r2SCAN+U+rVV10 gives MnO(OH)2 [Cc] a volume per atom of 8 A^3/atom. r²SCAN predicts that NaCo₂O₃(OH) [P2₁/m, no. 11] (spin-paired calculation) has an enthalpy of formation of -1.4 eV per atom. PBE predicts that FeAu₂Be [P4mm, no. 99] has an enthalpy of formation of -0.1 eV per atom. r²SCAN gives ThUCP [P4/nmm, no. 129] an enthalpy of formation of -0.8 eV per atom. r²SCAN gives La₂Co₃O₂Se₄ [P-4m2, no. 115] a density of 5.85 g/cm³, an E_hull (compound itself excluded from the hull) of 5 meV/atom and an atomization energy per atom of 5.14 eV per atom. PBE predicts that TaN [P6/mmm, no. 191] has a net magnetization of 0.0 Bohr magnetons per atom. r²SCAN gives VMoAl₆ [P4/mmm, no. 123] (spin-paired calculation) a volume per atom of 15 A^3/atom. r²SCAN predicts that ScIn [Pm-3m, no. 221] has a density of 5.95 g/cm³ and an atomization energy per atom of 3.72 eV per atom. r²SCAN predicts that AgRhF6 [P-1] has a density of 5.01 g/cm³, an E_hull (compound itself excluded from the hull) of -50 meV/atom and an atomization energy per atom of 3.29 eV per atom. r2SCAN+D3 gives CuNI [P-3m1, no. 164] a net magnetization of 0.0 Bohr magnetons per atom. r²SCAN gives BaCu₂PdO₄ [P4/mmm, no. 123] a largest site-resolved magnetic moment of 0.48 Bohr magnetons, a magnetisation μ0M of 0.00 T, an absolute spin polarisation at the Fermi level of 0.0 % and an E(lowest non-FM order) − E(FM) of -59.3 meV per magnetic atom. r²SCAN predicts that KFeN₂ [C2/c, no. 15] has an enthalpy of formation of -0.1 eV per atom. r2SCAN+rVV10 gives CaCrCl₄ [P-1, no. 2] a largest site-resolved magnetic moment of 3.42 Bohr magnetons, a magnetisation μ0M of 0.00 T and an E(lowest non-FM order) − E(FM) of -6 meV per magnetic atom. r2SCAN+rVV10 predicts that InSbS₃ [Pnma, no. 62] has an enthalpy of formation of -0.6 eV per atom. G0W0 from r2SCAN gives Cs₃NaBe₂F₈ [P-3m1, no. 164] a min. Eg^dir (G0W0, r2SCAN start) of 11.58 eV and a lowest direct bandgap relative to the fundamental bandgap (one-shot GW from r2SCAN) of 0.09 eV. r2SCAN+U gives Mn₂TaMoO₆ [P2₁/c, no. 14] a volume per atom of 11 A^3/atom.